First-principles data

## Ag4Sn3Se8(10-14) slab in R-3m
r2SCAN+rVV10 results
E_surf: 0.4 J m⁻²

## Fe2NiB in I-4, (231) surface
r2SCAN results
E_surf: 2.5 J m⁻²

## Li2SrAl2Sn2(0001) slab in R-3m
r2SCAN results
E_surf: 0.8 J m⁻²

## aragonite-type LaBO3(211) slab
r2SCAN results
E_surf: 0.9 J m⁻²

## Ru2B3 in P63/mmc, (10-12) surface
r2SCAN results
E_surf: 2.9 J m⁻²

## Li3TiIn4(104) slab in P4/mmm
r2SCAN results
E_surf: 0.7 J m⁻²

## ordered Mg0.25Zn0.75Te(211) slab in P-43m
r2SCAN+rVV10 results
E_surf: 0.6 J m⁻²

## TbAl2Ge2(10-12) slab in P-3m1
r2SCAN+rVV10 results
E_surf: 0.9 J m⁻²